Task: estimate the rSCAN result for tetragonal CdAl2O4 [P-42m].
Answer: computed direct band gap 3.057 eV